Simulation summary

According to GGA-PBEsol, hexagonal RhCo (P-6m2, no. 187) has a formation energy of 0.08 eV/atom. According to GGA-PBE, orthorhombic ordered Si0.5Ge0.5O2 (Cmmm, no. 65) has a formation energy of -2.04 eV/atom. According to PET-MAD-S 1.6 (machine-learned potential), rhombohedral SrMgSe2 (R-3m, no. 166) has a formation energy of -1.89 eV/atom. According to DFT-LDA, RuNi3Ge4 (Pm) (remark: doubtful: it includes the strain energy of another functional's geometry) has a formation energy of -0.35 eV/atom. According to GGA-PBEsol, CoNi3 (R-3m) has a formation energy of 0.00 eV/atom. At the PBE+D3(BJ) level, rhombohedral ordered Na0.5K0.5Cl (R-3m, no. 166) shows a formation energy of -2.06 eV/atom. At the DFT-LDA level, trigonal ordered Cd0.5Zn0.5O (P3m1, no. 156) (remark: doubtful: it includes the strain energy of another functional's geometry) shows a formation energy of -1.38 eV/atom. According to LDA+SOC, tetragonal ordered Mg0.5Hg0.5Cl2 (P-4m2, no. 115) (remark: doubtful: it includes the strain energy of another functional's geometry) has a formation energy of -1.31 eV/atom. At the PBE+U level, hexagonal Rb3Fe2ZnF9 (P6_3/mmc, no. 194) shows a formation energy of -2.79 eV/atom. At the GGA-PBEsol level, orthorhombic ZnSiPSb (Pmm2, no. 25) shows a formation energy of -0.02 eV/atom. According to SevenNet-0 (machine-learned potential), rhombohedral K2TaNbO6 (R3m, no. 160) has a formation energy of -2.59 eV/atom. According to MACE-MPA-0 (machine-learned potential), tetragonal PbGeO2 (P4/nmm, no. 129) (remark: doubtful: it includes the strain energy of another functional's geometry) has a formation energy of -1.14 eV/atom. At the PET-OMat-S (machine-learned potential) level, hexagonal TaCrN2 (P-6m2, no. 187) (remark: not the ground state) shows a formation energy of -0.77 eV/atom. According to r²SCAN, trigonal SnZn2O3 (P3m1, no. 156) has a formation energy of -1.33 eV/atom. According to GGA-PBE, monoclinic CoPt2NiSi4 (Pm, no. 6) has a formation energy of -0.61 eV/atom. At the LAK level, hexagonal HfRu3AlN3 (P-6m2, no. 187) (remark: doubtful: it includes the strain energy of another functional's geometry) shows a formation energy of -0.30 eV/atom. At the SevenNet-0+D3(BJ) (machine-learned potential) level, BaSrHfZrO6 (P4/nmm) shows a formation energy of -3.42 eV/atom. According to r²SCAN, CaSrSn2O6 (P4/mmm) has a formation energy of -2.42 eV/atom. At the GGA-PBE level, cubic ordered Mo3Al0.5Ga0.5 (Pm-3, no. 200) shows a formation energy of -0.20 eV/atom. At the DFT-LDA level, tetragonal ordered NiGa0.5Al0.5 (P4/mmm, no. 123) shows a formation energy of -0.55 eV/atom. At the GGA-PBEsol level, tetragonal BaSrNb2O6 (P4/mmm, no. 123) shows a formation energy of -2.99 eV/atom. At the r²SCAN level, monoclinic AgCu4Al5 (C2/m, no. 12) shows a formation energy of -0.19 eV/atom. According to GGA-PBE, GeSiCSn (Pmm2) has a formation energy of 0.42 eV/atom. At the GGA-PBEsol level, hexagonal Y4AsPSe3 (P-6m2, no. 187) shows a formation energy of -1.42 eV/atom.